Task: estimate the r2SCAN result for alpha-Rh₂As.
Answer: density 10.09 g/cm³, energy above competing phases -117 meV/atom and states at Fermi level 0.34 per eV per atom

As measured, VO2H (montroseite, Pnma) has a density of 4 g/cm³.
Task: estimate the r2SCAN+rVV10 result for VO₂H [No. 160].
Answer: density 3.91 g/cm³, energy above competing phases 48 meV/atom and cohesive energy 5.31 eV/atom

Q: What does r2SCAN give for BaOsIrB2 [Fdd2]?
A: The density is 11.15 g/cm³, the energy above competing phases is 43 meV/atom, the cohesive energy is 6.33 eV/atom and the states at Fermi level is 0.35 per eV per atom.

Task: estimate the r2SCAN result for NiMgPr₂O₆ [No. 14].
Answer: density 6.80 g/cm³ and energy above competing phases -45 meV/atom

Task: estimate the r2SCAN result for Al₂RuRe₄Mo₇ [No. 123].
Answer: density 12.45 g/cm³, energy above competing phases 55 meV/atom, cohesive energy 6.07 eV/atom and states at Fermi level 0.59 per eV per atom

Q: What does r2SCAN give for NbO(AsO4) [P212121]?
A: The density is 3.86 g/cm³ and the cohesive energy is 5.47 eV/atom.

Task: estimate the r2SCAN result for Os₂Th [No. 194].
Answer: density 17.85 g/cm³, energy above competing phases -54 meV/atom, cohesive energy 7.65 eV/atom and states at Fermi level 0.86 per eV per atom

Task: estimate the PBEsol result for Mo₃VTi₄C₈ [No. 166].
Answer: density 6.64 g/cm³, energy above competing phases 88 meV/atom and states at Fermi level 0.37 per eV per atom

Task: estimate the r2SCAN+U result for NbTiO₄ [No. 7].
Answer: density 5.03 g/cm³ and energy above competing phases -22 meV/atom

Task: estimate the r2SCAN result for GaCu₂MgLi₃Si [No. 115].
Answer: density 4.21 g/cm³, energy above competing phases 23 meV/atom, cohesive energy 2.98 eV/atom and states at Fermi level 0.22 per eV per atom

Q: What does r2SCAN give for LaBaTlSi₃O₉ [No. 2]?
A: The density is 5.16 g/cm³, the energy above competing phases is 11 meV/atom and the cohesive energy is 6.23 eV/atom.

Task: estimate the r2SCAN result for pyrite PtN₂.
Answer: density 13.23 g/cm³, energy above competing phases 359 meV/atom and cohesive energy 4.74 eV/atom

Q: What does r2SCAN+rVV10 give for Mo₂C₈O₂NCl₄ [No. 38]?
A: The density is 3.30 g/cm³, the energy above competing phases is 74 meV/atom, the cohesive energy is 5.92 eV/atom and the states at Fermi level is 0.27 per eV per atom.

Q: What does r2SCAN give for CoNb₇Ti₂Hf₂ [No. 123]?
A: The density is 9.03 g/cm³, the cohesive energy is 6.01 eV/atom and the states at Fermi level is 1.296 per eV per atom.

Q: What does r2SCAN give for Al₂GaC [No. 166]?
A: The density is 4.27 g/cm³, the cohesive energy is 4.46 eV/atom and the states at Fermi level is 0.221 per eV per atom.

Task: estimate the r2SCAN result for Sn3P4 [P-43m].
Answer: density 4.49 g/cm³, energy above competing phases 81 meV/atom and cohesive energy 3.30 eV/atom

Task: estimate the r2SCAN result for AlAgSi₂As₄ [No. 121].
Answer: density 4.57 g/cm³, energy above competing phases 103 meV/atom and cohesive energy 3.54 eV/atom

Experimentally, CuAsSe (Pbcn) has a density of 5.5 g/cm³ (single crystal, measured density).
Task: estimate the r2SCAN result for CuAsSe [No. 62].
Answer: density 5.62 g/cm³, cohesive energy 3.27 eV/atom and states at Fermi level 0.09 per eV per atom

In experiments on TiCl3 (phase not stated), the density is 2.6 g/cm³.
Task: estimate the r2SCAN+U+rVV10 result for β-TiCl₃.
Answer: density 2.62 g/cm³ and energy above competing phases 33 meV/atom

In the lab, Ba3(AsO4)2 (R-3m) shows a density of 5.6 g/cm³ (trigonal).
Q: What does r2SCAN give for Ba3(AsO4)2 [R-3m]?
A: The density is 5.57 g/cm³, the energy above competing phases is -171 meV/atom and the cohesive energy is 5.18 eV/atom.

Task: estimate the r2SCAN result for Al₃Ga₂SeI₉ [No. 1].
Answer: density 3.54 g/cm³, energy above competing phases 20 meV/atom and cohesive energy 2.71 eV/atom

Q: What does r2SCAN give for Cd4SbP3 [Pc]?
A: The density is 5.89 g/cm³, the energy above competing phases is 47 meV/atom and the cohesive energy is 2.23 eV/atom.

Q: What does r2SCAN give for Be₂B₂O₅ [No. 36]?
A: The density is 3.10 g/cm³, the energy above competing phases is 64 meV/atom and the cohesive energy is 6.50 eV/atom.

Task: estimate the r2SCAN+rVV10 result for CuRhTe [Pnma].
Answer: density 9.97 g/cm³, energy above competing phases 233 meV/atom, cohesive energy 4.19 eV/atom and states at Fermi level 0.39 per eV per atom